Simulation summary

Crystal  Case  Method  Remark  Result
Ga at the Σ5 (001) twist grain boundary in bcc Mo  substituting for Mo 0.4 Å from the boundary plane, one solute atom per 0.99 nm²  r2SCAN meta-GGA  this method missed its lab check  segregation energy from a substitutional site in bulk Mo (negative if bound) -0.61 eV
Mg at the Mo(110)/TaN(0001) coincidence interface with N-terminated WC-type TaN  one solute atom per 1.05 nm², matched at 15:14 surface cells, rotated by 0.4°, TaN strained by 1.4% and -0.7%  r2SCAN meta-GGA  not checked against measurements; an idealized interface, with no sites tried inside the TaN  segregation energy from a substitutional site in bulk Mo (negative if bound) (most stable site) -1.16 eV